Calculated properties

Ru2Ir2Cu [P-3m1, #164] was studied in r2SCAN meta-GGA, where its density equals 15.98 g/cm³, its energy above competing phases equals 35 meV/atom, its cohesive energy equals 6.15 eV/atom and its states at Fermi level equals 0.67 per eV per atom.
Within r2SCAN meta-GGA, WOs [Pmma] is found to have a density of 20.75 g/cm³, an energy above competing phases of 153 meV/atom, a cohesive energy of 7.89 eV/atom and a states at Fermi level of 0.97 per eV per atom.
Cu2GaAlSe2S2 [C2, #5] was studied in r²SCAN+rVV10, where its density equals 4.67 g/cm³, its energy above competing phases equals 29 meV/atom and its cohesive energy equals 4.06 eV/atom.
Pt15MoS16 [I-4, #82] was studied in r2SCAN meta-GGA, where its density equals 10.52 g/cm³, its energy above competing phases equals 97 meV/atom and its cohesive energy equals 4.79 eV/atom.
Within r2SCAN meta-GGA, CaNdAlTiO6 [Pc, #7] is found to have a density of 5.40 g/cm³ and an energy above competing phases of 7 meV/atom.
full-Heusler LuCo2Sn was studied in r2SCAN meta-GGA, where its density equals 10.62 g/cm³, its energy above competing phases equals 54 meV/atom, its cohesive energy equals 4.55 eV/atom and its states at Fermi level equals 0.25 per eV per atom.
TlPb2Cl5 [P21/c] was studied in r²SCAN+rVV10, where its density equals 6.09 g/cm³, its energy above competing phases equals -12 meV/atom and its cohesive energy equals 3.31 eV/atom.
Within r2SCAN meta-GGA, Zr11O6 [P31m, #157] is found to have a density of 6.75 g/cm³, an energy above competing phases of 79 meV/atom, a cohesive energy of 6.70 eV/atom and a states at Fermi level of 0.38 per eV per atom.
RuW2O6 [P42/mnm, #136] was studied in r2SCAN meta-GGA, where its density equals 9.56 g/cm³, its energy above competing phases equals 195 meV/atom and its cohesive energy equals 6.22 eV/atom.
Within r2SCAN meta-GGA, YScMg14 [F-43m, #216] is found to have a density of 2.09 g/cm³, an energy above competing phases of 34 meV/atom, a cohesive energy of 2.01 eV/atom and a states at Fermi level of 0.60 per eV per atom.
Within r²SCAN+rVV10, CsZr3N4 [R-3m, #166] is found to have a density of 6.59 g/cm³, an energy above competing phases of 26 meV/atom, a cohesive energy of 6.35 eV/atom and a states at Fermi level of 0.19 per eV per atom.
silicon carbide (SiC) [P42/mnm, #136] was studied in r2SCAN meta-GGA, where its density equals 3.09 g/cm³ and its cohesive energy equals 6.36 eV/atom. In the lab, SiC (mixed 4H and 6H, P63mc) shows a density of 3.21 g/cm³ (ceramic, sintered with 1.5 wt% C added, about 0.6 wt% O in powder). In the lab, SiC (phase not stated) shows a cohesive energy of 1250 kJ/mol.
Ti3GeN2 [P63/mmc, #194] was studied in r2SCAN meta-GGA, where its density equals 5.83 g/cm³, its energy above competing phases equals 22 meV/atom, its cohesive energy equals 6.09 eV/atom and its states at Fermi level equals 0.42 per eV per atom.
Within r²SCAN+rVV10, AgTe3 [Im-3m, #229] is found to have a density of 7.27 g/cm³, an energy above competing phases of 11 meV/atom, a cohesive energy of 2.69 eV/atom and a states at Fermi level of 0.61 per eV per atom.
Within r²SCAN+rVV10, ZrGe8Si3Se24 [P1] is found to have a density of 4.52 g/cm³, an energy above competing phases of 42 meV/atom and a cohesive energy of 3.69 eV/atom.
Within r²SCAN+rVV10, Ba39TcBi16O16 [I4/mmm] is found to have a density of 6.22 g/cm³, an energy above competing phases of 84 meV/atom, a cohesive energy of 4.36 eV/atom and a states at Fermi level of 0.00 per eV per atom.